Simulation summary

| formula | space group | theory | result | expt. |
|---|---|---|---|---|
| K2Na3TlO4 | Pmc21 | r2SCAN | volumetric mass density 4.16 g/cm³; E_hull (compound itself excluded from the hull) 7 meV atom⁻¹; atomization energy per atom 3.15 eV per atom | - |
| D019 MgCd3 | P63/mmc | r2SCAN | volumetric mass density 7.16 g/cm³; E_hull (compound itself excluded from the hull) -4 meV atom⁻¹; atomization energy per atom 1.29 eV per atom; density of states at the Fermi level 0.28 per eV per atom | - |
| Ca3BiCl3 | Pm-3m | r2SCAN+rVV10 | volumetric mass density 3.41 g/cm³; atomization energy per atom 3.98 eV per atom | - |
| Rb4Ta3SbO12 | R3m | HSE06 | volumetric mass density 7.62 g/cm³ | - |
| NbCoSi | Pnma | r2SCAN | volumetric mass density 7.55 g/cm³; E_hull (compound itself excluded from the hull) -108 meV atom⁻¹; atomization energy per atom 5.97 eV per atom; density of states at the Fermi level 0.25 per eV per atom | - |
| Hg3Ge3Si5O17 | P1 | r2SCAN | volumetric mass density 3.83 g/cm³; E_hull (compound itself excluded from the hull) 62 meV atom⁻¹; atomization energy per atom 5.20 eV per atom | - |
| HBO2 | R3 | PBEsol | volumetric mass density 2.52 g/cm³ | HBO2 (cubic, P-43n): density 2.487 g/cm³ (single crystal) |
| MnSbTe2Br | P3m1 | r2SCAN+rVV10 | volumetric mass density 5.66 g/cm³; E_hull (compound itself excluded from the hull) 43 meV atom⁻¹; atomization energy per atom 3.05 eV per atom | - |
| Zr3Be3Si2B | P-62m | r2SCAN | volumetric mass density 4.98 g/cm³; E_hull (compound itself excluded from the hull) 16 meV atom⁻¹; atomization energy per atom 5.63 eV per atom; density of states at the Fermi level 0.23 per eV per atom | - |
| BaSrZnN2 | P4/mmm | r2SCAN+rVV10 | volumetric mass density 5.14 g/cm³; E_hull (compound itself excluded from the hull) 33 meV atom⁻¹; atomization energy per atom 3.77 eV per atom | - |
| Ba2NiSi | Pmmn | r2SCAN | volumetric mass density 5.06 g/cm³; E_hull (compound itself excluded from the hull) 74 meV atom⁻¹; atomization energy per atom 3.68 eV per atom; density of states at the Fermi level 0.85 per eV per atom | - |
| epsilon-TiH2 | I4/mmm | PBEsol | volumetric mass density 3.97 g/cm³; density of states at the Fermi level 0.32 per eV per atom | density 3.779 g/cm³ (tetragonal, 79 K) |